Computed values

r²SCAN predicts that NaAgO (space group P4/nmm) (1 + 1 superlattice) has an E_form of -0.7 eV per atom.
PBE+D3(BJ)+U gives HgZnSiSe₂S₂ (space group C2) (m/n superlattice, m = 1, n = 1) an orientationally averaged effective hole mass (harmonic average) of 0.360 mₑ.